Within transition-state theory on optB88-vdW//r²SCAN+rVV10, the reaction NH2* + APTES → C9H22NO3Si* + NH3 (APTES = (3-aminopropyl)triethoxysilane) on amorphous Si3N4 film surface with NH2 and NH site densities of 4.3 and 4.3 nm⁻², respectively (surface cell area 1.16 nm², p = 10 Pa) (remark: r2SCAN+rVV10 missed its lab check on sticking probabilities; a higher saddle may lie on the way; crowded by its periodic images; its edge-sharing tetrahedra may be unusually reactive; one patch of a glass that a learned potential made; the slab has a lower form) is found to have a log10 of the net rate per site in s⁻¹ at 150 °C, ignoring competing reactions of -6.7, a log10 of the net rate per site in s⁻¹ at 250 °C, ignoring competing reactions of -5.6, a log10 of the net rate per site in s⁻¹ at 350 °C, ignoring competing reactions of -5.4 and a log10 of the net rate per site in s⁻¹ at 450 °C, ignoring competing reactions of -5.2.
Within transition-state theory on rev-vdW-DF2//r²SCAN+rVV10, the reaction O-[C3H9Si]* + AlH3(NMe3) → O-AlH2(NMe3)* + [C3H9Si]H (AlH3(NMe3) = trihydrido(trimethylamine)aluminium) at a full inhibitor layer of (dimethylamino)trimethylsilane (bound by SiMe3(NMe2) + H* → SiC3H9* + C2H7N; 2.8 per nm²), less one molecule per cell, on amorphous SiO2 with 4.1 OH per nm² (1.45 nm² cell, gas at 10 Pa) (remark: not checked against measurements; from a constrained structure, not a true saddle; one patch of a glass that a learned potential made; the slab has a lower form; with estimated vibrations) is found to have a log10 of the net rate per site in s⁻¹ at 150 °C, ignoring competing reactions of -7.7, a log10 of the net rate per site in s⁻¹ at 250 °C, ignoring competing reactions of -6.4 and a log10 of the net rate per site in s⁻¹ at 350 °C, ignoring competing reactions of -5.5.
The reaction Ru(EtCp)2 → C14H17Ru* + H* (by C-H scission; Ru(EtCp)2 = bis(ethylcyclopentadienyl)ruthenium) at a full inhibitor layer of (dimethylamino)trimethylsilane (bound by SiMe3(NMe2) → SiC5H14N* + ½ H2; 1.9 per nm²), less one molecule per cell, on clean Cu(110) (surface cell area 1.08 nm², p = 10 Pa) was studied in transition-state theory on rev-vdW-DF2//r²SCAN+rVV10 (remark: not checked against measurements; assumes that the H is carried off; with estimated vibrations), where its log10 of the net rate per site in s⁻¹ at 150 °C, ignoring competing reactions equals -1.6, its log10 of the net rate per site in s⁻¹ at 250 °C, ignoring competing reactions equals -1.1 and its log10 of the net rate per site in s⁻¹ at 350 °C, ignoring competing reactions equals -1.0.
The reaction Ru(EtCp)2 → Ru(EtCp)* + EtCp* (Ru(EtCp)2 = bis(ethylcyclopentadienyl)ruthenium) on W(110), with half a layer of O in threefold hollows (2×1) (1.13 nm² cell, gas at 10 Pa) was studied in transition-state theory on rev-vdW-DF2//r²SCAN+rVV10 (remark: this method missed its lab check on sticking probabilities; the saddle covers only part of the step; with estimated vibrations), where its log10 of the net rate per site in s⁻¹ at 150 °C, ignoring competing reactions equals -6.1, its log10 of the net rate per site in s⁻¹ at 250 °C, ignoring competing reactions equals -5.1, its log10 of the net rate per site in s⁻¹ at 350 °C, ignoring competing reactions equals -4.4 and its log10 of the net rate per site in s⁻¹ at 450 °C, ignoring competing reactions equals -4.0.
The reaction C2F3O2* + H2O → CF3COOH + OH* at a full inhibitor layer of CF3COOH (bound by CF3COOH + OH* → C2O2F3* + H2O; 4.2 per nm²) on a-HfO2 (6.7 OH/nm²) (surface cell area 1.19 nm², p = 10 Pa) was studied in transition-state theory on ωB97M-V//r²SCAN+rVV10 (remark: r2SCAN+rVV10 missed its lab check on layers' densities and losses; a higher saddle may lie on the way; an upper limit; one patch of a glass that a learned potential made; the loss may only thin the layer), where its log10 of the net rate per site in s⁻¹ at 150 °C, ignoring competing reactions equals -9.5, its log10 of the net rate per site in s⁻¹ at 250 °C, ignoring competing reactions equals -4.7, its log10 of the net rate per site in s⁻¹ at 350 °C, ignoring competing reactions equals -3.2 and its log10 of the net rate per site in s⁻¹ at 450 °C, ignoring competing reactions equals -2.6.
The reaction Ru(EtCp)(dmpd) → C14H19Ru* + H* (by C-H scission; Ru(EtCp)(dmpd) = (2,4-dimethylpentadienyl)(ethylcyclopentadienyl)ruthenium) at a full inhibitor layer of ethanol (bound by EtOH → C2H5O* + ½ H2; 5.7 per nm²) on clean Ru(0001) (surface cell area 1.57 nm², p = 10 Pa) was studied in transition-state theory on optB88-vdW//r²SCAN+rVV10 (remark: not checked against measurements; an unconfirmed saddle; assumes that the H is carried off; the inhibitors move aside, over an unknown barrier; with estimated vibrations), where its log10 of the net rate per site in s⁻¹ at 150 °C, ignoring competing reactions equals -12.5, its log10 of the net rate per site in s⁻¹ at 250 °C, ignoring competing reactions equals -10.3 and its log10 of the net rate per site in s⁻¹ at 350 °C, ignoring competing reactions equals -8.8.
Within transition-state theory on rev-vdW-DF2//r²SCAN+rVV10, the reaction Ru(acac)2(CO)2 → RuC12H14O6* (in which its C bonds to the surface's O; Ru(acac)2(CO)2 = bis(acetylacetonato)dicarbonylruthenium) on amorphous TiO2 with 4.1 OH per nm² (1.46 nm² cell, gas at 10 Pa) (remark: this method missed its lab check on sticking probabilities; a lower, reacted state exists; one patch of a glass that a learned potential made; the product can fall back, so it assumes a further step that takes 1 s; with estimated vibrations) is found to have a log10 of the net rate per site in s⁻¹ at 150 °C, ignoring competing reactions of -15.1, a log10 of the net rate per site in s⁻¹ at 250 °C, ignoring competing reactions of -15.6, a log10 of the net rate per site in s⁻¹ at 350 °C, ignoring competing reactions of -15.9 and a log10 of the net rate per site in s⁻¹ at 450 °C, ignoring competing reactions of -16.1.
The reaction C6H4N3* + H2 → benzotriazole + H* at a full inhibitor layer of benzotriazole (bound by benzotriazole → C6H4N3* + ½ H2; 5.0 per nm²) on bare TiN(100) (1.78 nm² cell, gas at 10 Pa) was studied in transition-state theory on rev-vdW-DF2//r²SCAN+rVV10 (remark: r2SCAN+rVV10 missed its lab check on layers' densities and losses; the loss may only thin the layer), where its log10 of the net rate per site in s⁻¹ at 150 °C, ignoring competing reactions equals -11.3, its log10 of the net rate per site in s⁻¹ at 250 °C, ignoring competing reactions equals -7.4, its log10 of the net rate per site in s⁻¹ at 350 °C, ignoring competing reactions equals -4.9 and its log10 of the net rate per site in s⁻¹ at 450 °C, ignoring competing reactions equals -3.1.
Within transition-state theory on HSE06-D3(BJ)//r²SCAN+rVV10, the reaction RuEt(CO)2* + H2 → RuH(CO)2* + C2H6 on wurtzite CoO(0001) with 5.7 bridging OH per nm² (a model of cobalt's native oxide), carrying the product of O-H* + RuCpEt(CO)2 → O-RuEt(CO)2* + CpH (surface cell area 1.40 nm², p = 10 Pa) (remark: not checked against measurements; a higher saddle may lie on the way) is found to have a log10 of the net rate per site in s⁻¹ at 150 °C, ignoring competing reactions of -2.5, a log10 of the net rate per site in s⁻¹ at 250 °C, ignoring competing reactions of -1.6, a log10 of the net rate per site in s⁻¹ at 350 °C, ignoring competing reactions of -0.9 and a log10 of the net rate per site in s⁻¹ at 450 °C, ignoring competing reactions of -0.5.
Within transition-state theory on rev-vdW-DF2//r²SCAN+rVV10, the reaction [C4H9S]* + MoO2(acac)2 → acac* + [C4H9S]MoO2(acac) (MoO2(acac)2 = bis(acetylacetonato)dioxomolybdenum) at a full inhibitor layer of butanethiol (bound by BuSH → C4H9S* + ½ H2; 5.9 per nm²), less one molecule per cell, on clean Mo(110) (surface cell area 1.54 nm², p = 10 Pa) (remark: not checked against measurements; from a constrained structure, not a true saddle; the separated products may be too high; the top may be a constrained point on the way into the layer; with estimated vibrations) is found to have a log10 of the net rate per site in s⁻¹ at 150 °C, ignoring competing reactions of -35.3, a log10 of the net rate per site in s⁻¹ at 250 °C, ignoring competing reactions of -29.1 and a log10 of the net rate per site in s⁻¹ at 350 °C, ignoring competing reactions of -24.8.
Within transition-state theory on ωB97M-V//r²SCAN+rVV10, the reaction Mo(NtBu)2(NMe2)* + H2 → MoH(NtBu)2* + HNMe2 on amorphous Ta2O5 surface with 4.7 OH groups per nm² after bis(tert-butylimido)bis(dimethylamido)molybdenum reacts with O-H* to form O-Mo(NtBu)2(NMe2)* and release dimethylamine (surface cell area 1.27 nm², p = 10 Pa) (remark: not checked against measurements; one patch of a glass that a learned potential made; the reference surface relaxed to a lower form; the slab has a lower form) is found to have a log10 of the net rate per site in s⁻¹ at 150 °C, ignoring competing reactions of -12.0, a log10 of the net rate per site in s⁻¹ at 250 °C, ignoring competing reactions of -9.2, a log10 of the net rate per site in s⁻¹ at 350 °C, ignoring competing reactions of -7.4 and a log10 of the net rate per site in s⁻¹ at 450 °C, ignoring competing reactions of -6.0.
The reaction O-[C4H12NSi]* + Ru(EtCp)2 → O-Ru(EtCp)* + [C4H12NSi]EtCp (Ru(EtCp)2 = bis(ethylcyclopentadienyl)ruthenium) at a full inhibitor layer of bis(dimethylamino)dimethylsilane (bound by SiMe2(NMe2)2 + H* → SiC4H12N* + C2H7N; 2.0 per nm²), less one molecule per cell, on a-MoO3 with 4.1 OH/nm² (Mo native oxide model) (surface cell area 1.46 nm², p = 10 Pa) was studied in transition-state theory on HSE06-D3(BJ)//r²SCAN+rVV10 (remark: not checked against measurements; from a constrained structure, not a true saddle; its electronic state is in doubt; one patch of a glass that a learned potential made; the adsorbed precursor is ionized, so this holds only at about one per cell; with estimated vibrations), where its log10 of the net rate per site in s⁻¹ at 150 °C, ignoring competing reactions equals -36.0, its log10 of the net rate per site in s⁻¹ at 250 °C, ignoring competing reactions equals -29.3 and its log10 of the net rate per site in s⁻¹ at 350 °C, ignoring competing reactions equals -24.7.
Within transition-state theory on ωB97M-V//r²SCAN+rVV10, the reaction O-H* + AsH3 → O-AsH2* + H2 (with that O pulled off the surface in the product's settled form, so that the unit has no bond to the surface) on a-Al2O3 (7.2 OH/nm²) (surface cell area 1.11 nm², p = 10 Pa) (remark: r2SCAN+rVV10 missed its lab check on sticking probabilities; a lower path may exist; a product has no bond to the surface, and might desorb; includes a surface proton's move; one patch of a glass that a learned potential made; the slab has a lower form) is found to have a log10 of the net rate per site in s⁻¹ at 150 °C, ignoring competing reactions of -20.6, a log10 of the net rate per site in s⁻¹ at 250 °C, ignoring competing reactions of -16.6, a log10 of the net rate per site in s⁻¹ at 350 °C, ignoring competing reactions of -13.9 and a log10 of the net rate per site in s⁻¹ at 450 °C, ignoring competing reactions of -11.9.
The reaction MoO2Cl2 → MoO2Cl* + Cl* at a full inhibitor layer of butanethiol (bound by BuSH → C4H9S* + H*; 3.6 per nm²), less one molecule per cell, on pristine Si–Co–Si trilayer-terminated CoSi2(111) (surface cell area 1.10 nm², p = 10 Pa) was studied in transition-state theory on rev-vdW-DF2//r²SCAN+rVV10 (remark: not checked against measurements; the product can fall back, so it assumes a further step that takes 1 s; with estimated vibrations), where its log10 of the net rate per site in s⁻¹ at 250 °C, ignoring competing reactions equals -2.1, its log10 of the net rate per site in s⁻¹ at 400 °C, ignoring competing reactions equals -2.5 and its log10 of the net rate per site in s⁻¹ at 550 °C, ignoring competing reactions equals -4.7.
Within transition-state theory on rev-vdW-DF2//r²SCAN+rVV10, the reaction HfCl4 → HfCl3* + Cl* at a full inhibitor layer of butanethiol (bound by BuSH → C4H9S* + ½ H2; 7.0 per nm²) on clean Rh(111) (surface cell area 0.99 nm², p = 10 Pa) (remark: not checked against measurements; a surface atom is drawn up, over an unknown barrier; from a constrained structure, not a true saddle; its electronic state is in doubt; r2SCAN+rVV10's magnetism here may be an artefact; the final products' energy is unknown; the top may be a constrained point on the way into the layer; with estimated vibrations) is found to have a log10 of the net rate per site in s⁻¹ at 150 °C, ignoring competing reactions of -65.1, a log10 of the net rate per site in s⁻¹ at 250 °C, ignoring competing reactions of -52.8 and a log10 of the net rate per site in s⁻¹ at 350 °C, ignoring competing reactions of -44.4.
Within transition-state theory on r²SCAN+rVV10, the reaction MoO2Cl2 → MoOCl2* + O* at a full inhibitor layer of aniline (bound by aniline → C6H6N* + H*; 4.5 per nm²) on clean TiSi2(001) with the C54 structure (surface cell area 1.57 nm², p = 10 Pa) (remark: not checked against measurements; from a constrained structure, not a true saddle; the product can fall back, so it assumes a further step that takes 1 s; the slab has a lower form; the top may be a constrained point on the way into the layer; with estimated vibrations) is found to have a log10 of the net rate per site in s⁻¹ at 250 °C, ignoring competing reactions of -9.9 and a log10 of the net rate per site in s⁻¹ at 400 °C, ignoring competing reactions of -8.1.